Ti2HfSrBa2O9 [Cmmm] by GGA-PBE (remark: doubtful: the cell and its end members may not have kept one structure) -> energy of mixing from Ba2SrTi3O9 and Ba2SrHf3O9 in the Cmmm structure 10.64 meV/atom
TiHf2SrBa2O9 [Cmmm] by HSE06 hybrid DFT (remark: doubtful: it includes the strain energy of another functional's geometry) -> energy of mixing from Ba2SrTi3O9 and Ba2SrHf3O9 in the Cmmm structure 3.865 meV/atom